Ag-Li-La-Bi compound AgLi₂LaBi₂ (P3̄m1, no. 164) | optB88-vdW | lowest optical phonon at the zone centre (negative if imaginary): 55.01 cm⁻¹
Pb₃CdS₂Se₂ (R3̄m, no. 166) | MACE-MPA-0 (machine-learned potential) | lowest optical phonon at the zone centre (negative if imaginary): 34.49 cm⁻¹
Cd2Pb3S3Se2 (Imm2) | PET-OMAD-S (machine-learned potential) | lowest optical phonon at the zone centre (negative if imaginary): -38.60 cm⁻¹
SrZrSO6 (P312) | PET-OMat-S (machine-learned potential) | lowest optical phonon at the zone centre (negative if imaginary): 67.40 cm⁻¹
Ni-Au-Sn compound Ni₅Au₂Sn (I4/mmm, no. 139) | SevenNet-0 (machine-learned potential) | lowest optical phonon at the zone centre (negative if imaginary): 63.29 cm⁻¹
platinum indium germanide Pt₅InGe (P4/mmm, no. 123) | hybrid DFT (HSE06) | lowest optical phonon at the zone centre (negative if imaginary): 67.23 cm⁻¹
hafnium zirconium ruthenium antimonide Hf₃Zr₃RuSb₂ (P6̄2m, no. 189) | PET-MAD-S 1.6 (machine-learned potential) | lowest optical phonon at the zone centre (negative if imaginary): 75.03 cm⁻¹
C7H7NO3S (P-1), at 2 GPa | rVV10 | lowest optical phonon at the zone centre (negative if imaginary): 55.28 cm⁻¹